Simulation summary

Compound, Case, Functional, Highest occupied level of the slab's upper half (relative to vacuum) [eV], Lowest unoccupied level of the slab's upper half (relative to vacuum) [eV]
"HBr-covered hexagonal La2O3(0001) (0.8 HBr per nm², starting from the bare surface)", surface unit cell of 1.20 nm², HSE06//r2SCAN+rVV10, -6.72, -1.53